First-principles data

r2SCAN meta-GGA run on largely disordered Zn3Au on amorphous Al2O3 with 4.5 O/nm² between them (remark: a learned potential made the glass; this method failed its lab check) finished: effective workfunction Φ_eff = 4.719 eV
r2SCAN meta-GGA run on crystalline IrW on amorphous ZrO2 with 2 O/nm² between them (remark: a learned potential made the glass; this method failed its lab check) finished: effective workfunction Φ_eff = 4.457 eV